Computed values

monoclinic GeSi<sub>2</sub>N<sub>4</sub> [P2<sub>1</sub>/m], C<sub>N</sub> defect (site 1 of 4), with 12.5% carbon by HSE → calculated largest energy gap near the Fermi level 1.655 eV, calculated energy separation between the highest filled and lowest empty states 0.000 eV
orthorhombic VWN<sub>2</sub> [Imm2], (100) surface plane, t<sub>film</sub> = 8.5 Å by GGA-PBE → surface energy per unit area 2.52 J m-2
alpha-ZnCl<sub>2</sub>, (110) surface plane, t<sub>film</sub> = 10.3 Å by SevenNet-l3i5 (machine-learned potential) → surface energy per unit area 0.21 J m-2
InS, sheet by GGA-PBE → E<sub>vac</sub> − E<sub>CBM</sub> 4.38 eV
rhombohedral ZnSnPAs [R3m] by GGA-PBE → lattice parameter along the a axis 4.134 Å, cell length c 20.05 Å, calculated density 4.869 g cm⁻³, average nearest-neighbor distance 2.488 Å, minimum nearest-neighbour distance 2.444 Å
AlN, (11-20) surface plane, t<sub>film</sub> = 7.8 Å by HSE06@PBE → calculated band gap 3.94 eV; vs experiment: bulk AlN (P63mc): band gap = 6.1 eV
Rh, (311) film, about 11 Å thick, with Co for the outermost Rh by GGA-PBE (remark: doubtful) → mean density of states in a window of roughly ±0.2 eV centred on E<sub>F</sub> 1.515 states/eV per atom
tetragonal KFe<sub>2</sub>As<sub>2</sub> [I4/mmm], (101) surface plane, t<sub>film</sub> = 7.2 Å by GGA-PBEsol → mean density of states in a window of roughly ±0.2 eV centred on E<sub>F</sub> 0.774 states/eV per atom, degree of spin polarisation around E<sub>F</sub> -49.50 %, highest spin moment of any atom 2.505 μ_B
B2 RuAl [Pm-3m], (110) surface plane, t<sub>film</sub> = 4.2 Å by DFT-LDA → mean density of states in a window of roughly ±0.2 eV centred on E<sub>F</sub> 1.585 states/eV per atom
brucite MgH<sub>2</sub>O<sub>2</sub> [P-3m1], sheet, 2-layer stack by HSE06@PBE → ionization potential (IP) 5.91 eV
rhombohedral Zr<sub>2</sub>PtNiSn<sub>2</sub> [R3m] by MACE-MPA-0 (machine-learned potential) (remark: without LO-TO splitting) → highest-frequency Γ mode without LO–TO splitting 211 1/cm
hexagonal IrAl<sub>3</sub> [P6<sub>3</sub>/mmc], (11-20) surface plane, t<sub>film</sub> = 8.6 Å by DFT-LDA → work function 4.54 eV
tetragonal K<sub>2</sub>AlInTe<sub>4</sub> [I-42m] by HSEsol (remark: doubtful: it includes the strain energy of another functional's geometry) → excess enthalpy over a mechanical mixture of I4/mcm KInTe<sub>2</sub> and I4/mcm KAlTe<sub>2</sub> 2.333 meV atom⁻¹
trigonal MnCo<sub>2</sub> [P-3m1], (0001) surface plane, t<sub>film</sub> = 11.9 Å by r²SCAN (remark: doubtful) → calculated band gap 0.00 eV
cubic SrZrO<sub>3</sub> [Pm-3m], N<sub>O</sub> defect, with 16.7% nitrogen by GGA-PBE → lattice parameter along the a axis 4.202 Å, avg. dopant–NN distance (2 neighbors) 2.155 Å, relative change in mean atomic volume 2.131 %
tetragonal ScTaFeCo [P4mm], (110) surface plane, t<sub>film</sub> = 4.3 Å by r²SCAN (remark: doubtful) → work function 3.97 eV